the reaction Mo(CH2CHCH2)Cp(CO)2* → Mo(cyclo[CCHCHCHCH])(CH2CHCH2)(CO)2* + H* on Mo(321) precovered with 10.8 H per nm², 1.67 nm² cell by harmonic transition-state theory on rev-vdW-DF2 (remark: this method missed its lab check on clean surfaces' barriers; the barrier may be too high, as the path starts above the reactants' lowest state; the barrier may be too low, as DFT didn't follow the whole path; may be too fast, as any rise to the separated fragments isn't counted) => log10 of the reaction probability per collision from the gas (300 °C, if the layer doesn't block it) 0.0
reaction CoCp2* → Co(cyclo[CCHCHCHCH])(Cp)* + H* on Co/Si-terminated CoSi(100) precovered with 3.8 I per nm², in-plane cell area 1.56 nm² by harmonic transition-state theory on rev-vdW-DF2 (remark: this method missed its lab check on clean surfaces' barriers; the search may have missed a lower arrangement of the layer; any barrier to entering the layer is left out; may be too fast, as any rise to the separated fragments isn't counted) => log10 of the reaction probability per collision from the gas (300 °C, if the layer doesn't block it) 0.0
reaction Ru(C2H5)Cp(CO)2* → Ru(C2H5)Cp(CO)* + CO* on Ru(10-15) precovered with 8.9 CO per nm², in-plane cell area 1.69 nm² by harmonic transition-state theory on rev-vdW-DF2 (remark: this method missed its lab check on clean surfaces' barriers; any barrier to entering the layer is left out; may be too fast, as any rise to the separated fragments isn't counted) => log10 of the reaction probability per collision from the gas (300 °C, if the layer doesn't block it) 0.0
Ir(hfac)(CO)₂* → Ir(hfac)(CO)* + CO* step on an iridium(211) surface precovered with 4.4 aluminum atoms per nm², 1.82 nm² cell, hfac: hexafluoroacetylacetonate by harmonic transition-state theory on optB88-vdW//rev-vdW-DF2 (remark: the same calculation in rev-vdW-DF2 missed its lab check on clean surfaces' barriers; may be too fast, as any rise to the separated fragments isn't counted) => log10 of the reaction probability per collision from the gas (300 °C) 0.0